Computed values

compound & space group & case & functional & tensile modulus at low strain [GPa] \\
\hline
NbAl3 & I4/mmm & D022 structure, in tension along [110], other stresses relaxed & r²SCAN & 322 \\